First-principles data

At the DFT (PBEsol) level, ZrNbMo₂Ge₂ (space group Pmn2₁, no. 31) shows a density of states within about 0.4 eV of the Fermi level of 0.624 states/eV per atom.